First-principles data

Crystal; Functional; Remark; Trans-sheet penetration energy barrier measured from the deepest adsorption or binding site [eV]
single Re atom on freestanding 1H-WSe2 monolayer with two adjacent Se column vacancies (four Se atoms missing); r²SCAN+rVV10; "not checked against measurements; leaving the opening costs more; at its deepest site the atom has taken the place of one W, which it pushed off"; 0.77
one Y atom on free-standing monolayer 1H-MoSe2 with a vacancy of one Mo and all its six Se neighbours; rev-vdW-DF2 on r²SCAN+rVV10 geometries; "not checked against measurements; the empty opening is metastable; leaving the opening costs more"; 0.34